In experiments on Si3N4 (phase not stated), the mean surface energy is 1.8 J/m² (clean powder).
Task: estimate the PBE+D3(BJ) result for the (0001) surface of β-Si3N4 (P63/m) (7.3 Å film) (remark: doubtful: it includes the strain energy of another functional's geometry).
Answer: surface energy 3.03 J/m2

Task: estimate the r2SCAN result for ordered Ga₀.₄Al₀.₆Sb(100) (Imm2, #44) (4.4 Å thick film).
Answer: surface energy 0.51 J/m2